DFT results

At the r2SCAN level, BaCu2S2 (space group Pnma) shows a shear modulus of 35 GPa and an elastic modulus of 91 GPa.
According to r2SCAN, Sc4Ir3Hg3 (space group P4/mmm) has a shear modulus of 26 GPa and an elastic modulus of 71 GPa.
At the r2SCAN level, CoNi3Pt2 (space group C2/m) shows a shear modulus of 78 GPa and an elastic modulus of 209 GPa.
According to r2SCAN, Fe2Ti3O9 (space group C2/c) has a shear modulus of 91 GPa and an elastic modulus of 239 GPa.
At the r2SCAN level, TiAsS2 (space group P-3m1) shows a shear modulus of 20 GPa and an elastic modulus of 49 GPa.
According to r2SCAN, MgTaN2 (space group P6_3/mmc) has a shear modulus of 168 GPa and an elastic modulus of 408 GPa.
According to r2SCAN+rVV10, selenium dioxide (SeO2) (space group Pbca) has a shear modulus of 16 GPa and an elastic modulus of 41 GPa.
At the r2SCAN+D4 level, VO(AsO4)·2H2O (space group Pc) shows a shear modulus of 14 GPa and an elastic modulus of 35 GPa.
According to r2SCAN, ordered Ba0.5Ca0.5Sn (space group Pmn2_1) has a shear modulus of 22 GPa and an elastic modulus of 54 GPa.
According to r2SCAN, Ca4Al2Si2O11 (space group C2) has a shear modulus of 89 GPa and an elastic modulus of 223 GPa.
At the r2SCAN level, K3Hf4Ta2N9 (space group C2/m) shows a shear modulus of 86 GPa and an elastic modulus of 213 GPa.
At the r2SCAN level, Ba3Ca4H12Br2 (space group P-6) shows a shear modulus of 25 GPa and an elastic modulus of 62 GPa.